Computed values

S substituting for Si at the (101) twin boundary in MnP-type NiSi, one solute atom per 1.01 nm² / PBEsol (remark: not checked against measurements; the fracture surfaces are metastable) / effect of solute on work of separation, per solute atom, Rice-Wang (positive = cohesion-enhancing, negative = embrittling), without solute rearrangement to other surface sites: -1.33 eV
gas-phase dissociative ionization e⁻ + TaCl4(SMe) → TaCl3(SMe)⁺ + Cl + 2 e⁻ / B2GP-PLYP-D3(BJ)//ωB97X-D3(BJ) (remark: not checked against measurements) / thermochemical threshold Eth(0 K): 10.53 eV
InGaZnO4 (amorphous, quench rate = 3 K/ps), O atom (bonded to 2 In, 1 Ga and 1 Zn at 1.87 to 2.34 Å), melt-quench model no. 8, without defects / r²SCAN with semicore states (remark: such values missed their lab check; a learned potential made the glass) / ¹⁷O QCC (C_Q): 2.30 MHz
β-Si3N4(0001) functionalized with 6.0 NH2 and 6.0 NH per square nanometer, reaction N-SiH2(NEt2)* + H → N-SiH(NEt2)* + H2 (hydrogen abstraction by a radical; following N-H* + SiH2(NEt2)2 → N-SiH2(NEt2)* + HNEt2; the grafted Si is bonded to one NH of the surface), cell area 1.50 nm² / HSE06-D3(BJ)//r²SCAN+rVV10 with a ωB97M-V cluster correction (remark: not checked against measurements) / energy of the separated products relative to the separated reactants: -0.49 eV / energy of the adsorbed products relative to the separated reactants, prior to desorption: -0.56 eV / energy cost of releasing the product molecule from the surface into the gas phase: 0.06 eV
reaction Ir(CH2CHCHCH2)(Cp)* → Ir(cyclo[CCHCHCHCH])(CH2CHCHCH2)* + H* on Ir(111) / RPBE//rev-vdW-DF2 (remark: the reactant is unbound in this method, so this means little) / activation barrier relative to the adsorbed reactant: 0.64 eV
Ge(100)-p(2×2) (clean, buckled dimers), surface Ge atom (bonded to 3 Ge, and to Cl of the adsorbate; 0.5 Å below the adsorbate-free surface's top heavy atom) beside reacted SiCl4 (split into Cl3Si (on Ge) and Cl (on Ge)), θ = 0.78 nm⁻² / r²SCAN ΔSCF on r²SCAN+rVV10 geometries (remark: its lab check passed, but had no case like this; a 3p hole stands in for the 3d one; other products may be lower) / germanium 3d5/2 ionisation energy referred to the adsorbate-free surface's vacuum level after calibration against a single measured line: 34.29 eV / EB(Ge 3d5/2) − EB(substrate Ge 3d5/2): 0.49 eV / Ge 3d5/2 CLS in the initial-state approximation, relative to the substrate peak: 0.28 eV / final-state contribution to the Ge 3d5/2 core-level shift relative to the substrate peak: 0.21 eV
In(OSiH3)⁻(g) → In(g) + SiH3O⁻(g) / ωB97M-V//ωB97X-D3(BJ) (remark: not checked against measurements) / energy of dissociation at 0 K: 1.53 eV
amorphous SiO2 with 4.1 OH/nm², reaction [C2H3O2]* + HfCp(OMe)3 → OMe* + [C2H3O2]Hf(C5H5)(OMe)2 (HfCp(OMe)3 = (cyclopentadienyl)trimethoxohafnium) at a full inhibitor layer of acetic acid (bound by AcOH + OH* → C2H3O2* + H2O; 3.4 per nm²), surface cell area 1.45 nm² / r²SCAN+rVV10 (remark: one patch of a glass that a learned potential made; the slab has a lower form) / reacting Hf-O distance at the transition state (shorter of two): 2.08 Å / transition-state Hf-O distance of the reacting pairs, longer of the two: 2.84 Å / reacting O-Si distance at the transition state (shorter of two): 1.70 Å / transition-state O-Si distance of the reacting pairs, longer of the two: 2.01 Å